When Ta2MoCo9 [P-3m1] is calculated with MACE-MPA-0 (machine-learned potential), the lowest optical phonon at the zone centre (negative if imaginary) is 91.76 cm⁻¹.